DFT-r2SCAN predicts that AuTi on an amorphous HfSiO4 substrate (remark: a learned potential made the glass) has a vacuum work function of the separated metal slab of 3.678 eV and a W_sep (unrelaxed) of 1.751 J m-2. r²SCAN with hybrid band edges predicts that amorphous Ga0.8Ho0.2O1.5 on GaN (remark: a learned potential made the glass; this method failed a lab check: barrier for electrons; 4f levels left out) has an electron barrier height of 0.609 eV. DFT-r2SCAN predicts that crystalline MoWN2 on amorphous Al2O3 (remark: a learned potential made the glass) has a vacuum work function of the separated metal slab of 4.754 eV and a W_sep (unrelaxed) of 2.109 J m-2. r²SCAN+rVV10 gives I-42d CuInSe2(110) on F-43m InP(110) a separation work of 1.37 J m-2, a closest approach of atoms across the junction of 2.23 Å and an interface dipole Δ of 0.16 eV. r²SCAN+rVV10 gives Pd(111) on MoO2(100) (tugarinovite structure) an ideal work of separation (W_sep) of 1.69 J m-2, a metal–substrate work of adhesion Wa (not exceeding 2σ_metal) of 1.69 J m-2, a Young's contact angle of 96 deg and an interface spacing of 1.96 Å. r²SCAN+rVV10 predicts that the rhombohedral Ni3C (10-14)/cubic K2SiF6 (110) interface (remark: this method failed a lab check: work of separation) has a separation work of 0.40 J m-2. DFT-r2SCAN predicts that crystalline W3TiN4 on an amorphous Al2O3 substrate, interfacial oxygen 4.5 nm⁻² (remark: a learned potential made the glass; this method failed its lab check) has an effective work function of 4.655 eV. r²SCAN+rVV10 with HSE06 band edges predicts that tetragonal CdSnAs2 (100) deposited on chalcopyrite CuAlTe2 (001), coincidence cell 2 (remark: not checked against measurements) has a valence band offset Ev(CdSnAs2) − Ev(CuAlTe2) of -0.11 eV and a conduction band offset Ec(CdSnAs2) − Ec(CuAlTe2) of -2.03 eV. r²SCAN+rVV10 predicts that the cubic Ca (100)/SnSe (010) (Cmcm) interface has a d_min (film–substrate) of 2.81 Å and an interface dipole Δ of -0.95 eV. DFT-r2SCAN predicts that amorphous Sn0.7Hf0.3O2 deposited on GaN (remark: a learned potential made the glass) has a density of the dielectric of 6.732 g/cm3 and a high-frequency dielectric constant of the insulator of 3.863. r²SCAN+rVV10 with HSE06 band edges gives Sn (100)/CeO2 (110) a ΦBn of 0.87 eV. DFT-r2SCAN gives MgLa on AlGaAs2(110) an interfacial energy γ of -2.66 J m-2.